Calculated properties

r²SCAN+U+rVV10 gives Bi2CuFeO6 in R3 a K_0 of 130 GPa.
the RPA on the bulk modulus (on r²SCAN's orbitals) gives hexagonal Mg2Al in P63/mmc a B_0 (RPA) of 48.5 GPa.
DFT-r2SCAN gives the (110) surface of Ni2GeP in Pbcm (no spin) a surface energy per unit area of 1.3 J m-2.
DFT-HSE06 gives tetragonal K5Te3 in I4/m a calculated min. direct gap of 1.00 eV.
the relaxation of a second structure type (r²SCAN) predicts that half-Heusler MnNiSb in F-43m has a DFT bandgap change ΔE_g on going to the ZrBeSi-type phase of 0.00 eV and a ΔV/V for the transformation to the ZrBeSi structure type of -8.7 %.
r²SCAN+U+rVV10 predicts that TiGeO3 in R-3 has a formation energy from the elements of -2.4 eV per atom.
r²SCAN+U gives triclinic Fe7Ti5O18 in P1 a volume per atom of 11 Å3/atom.
DFT-r2SCAN predicts that the tetragonal NdTh8 (301) surface in I4/mmm has a surface energy per unit area of 1.0 J m-2.